First-principles data

We ran HSE on a substitutional titanium impurity at the aluminum site next to a substitutional germanium impurity at the aluminum site in 2H-AlN (charge -1, spin 1/2, about Cs symmetry, nucleus: Al with 4 N at 1.80 to 1.91 Å, 3.05 Å from the atom with the most spin, mean of 2 alike) (remark: the isotropic part lacks core polarization) and found that its smallest-magnitude principal value of the ²⁷Al hyperfine tensor is -0.50 MHz, its intermediate-magnitude principal value of the ²⁷Al hyperfine tensor is -2.00 MHz and its ²⁷Al principal hyperfine constant Aii (largest in magnitude) is -2.42 MHz.

When a substitutional nitrogen impurity at the oxygen site next to a substitutional calcium impurity at the aluminum site in sapphire (Al2O3) (charge +1, spin 1/2, about C1 symmetry, nucleus: Al with 4 O at 1.75 to 2.13 Å and 1 N at 1.88 Å, 1.88 Å from the atom with the most spin) is calculated with HSE (remark: this charge is never the stable one; the isotropic part lacks core polarization), the smallest-magnitude principal value of the ²⁷Al hyperfine tensor is -0.71 MHz, the intermediate-magnitude principal value of the ²⁷Al hyperfine tensor is -7.57 MHz and the ²⁷Al principal hyperfine constant Aii (largest in magnitude) is -7.90 MHz.